DFT results

We ran transition-state theory on optB88-vdW//r2SCAN+rVV10 on the reaction SiMe3(NHSiMe3) → SiMe3* + NHSiMe3* (with one of the surface's OH pulled off it and onto the Si, so that the unit has no bond to the surface; SiMe3(NHSiMe3) = hexamethyldisilazane) on amorphous HfO2 with 6.7 OH per nm² (1.19 nm² cell, gas at 10 Pa) (remark: r2SCAN+rVV10 missed its lab check on sticking probabilities; one patch of a glass that a learned potential made; with estimated vibrations) and found that its log k (base 10, k in s⁻¹) for the surface reaction from the adsorbed state at 250 °C is -1.2.

We ran optB88-vdW//r2SCAN+rVV10 on the reaction Si(OH)(OtBu)3 → Si(OtBu)3* + OH* (Si(OH)(OtBu)3 = tris(tert-butoxy)(hydroxy)silane) at a full inhibitor layer of butanethiol (bound by BuSH → C4H9S* + ½ H2; 6.1 per nm²) on clean W(110) (A = 1.48 nm² per cell) (remark: not checked against measurements; a surface atom is drawn up, over an unknown barrier; from a constrained structure, not a true saddle; its electronic state is in doubt) and found that its TS energy relative to separated reactants is 9.05 eV, its reaction barrier from the adsorbed state is 9.93 eV and its change in transition-state energy on inhibition, inhibited minus uninhibited, most favourable site on each surface is 10.63 eV.